First-principles data

- wurtzite AlN in P63mc, Y on Al's site next to Y on Al's site, charge -1, spin 1/2, about Cs symmetry, nucleus: Al with 4 N at 1.82 to 1.91 Å, 3.13 Å from the atom with the most spin, mean of 2 alike: DD-PBE0 on HSE06 geometries (remark: the isotropic part lacks core polarization) isotropic hyperfine parameter a for ²⁷Al 22.1 MHz, ²⁷Al dipolar hyperfine coupling b (A_∥ = a_iso + 2b) 0.92 MHz
- α-Al2O3, lanthanum-for-aluminum substitution paired with a gallium-for-aluminum substitution, charge +2, spin 1, about C1 symmetry, nucleus: Al with 6 O at 1.78 to 2.24 Å, 6.63 Å from the atom with the most spin: DD-PBE0 on HSE06 geometries (remark: the isotropic part lacks core polarization) isotropic hyperfine parameter a for ²⁷Al -11.1 MHz, ²⁷Al dipolar hyperfine coupling b (A_∥ = a_iso + 2b) -0.18 MHz